First-principles data

Calculations on P6/mmm TaB2(10-11) on Pm-3m TiTc(110) with r2SCAN+rVV10 yield a work of separation W<sub>sep</sub> of 4.94 J/m^2, a closest atomic contact across the interface of 2.29 Å and a work function of TaB<sub>2</sub> minus that of TiTc of -0.0791 eV.